DFT results

## Sr2AgGa3Ge4 (P-4m2)
DFT (r2SCAN) results
perceptual lightness L*: 78
a* coordinate in CIELAB color space: 0.00
colour coordinate b*: -3
C*: 3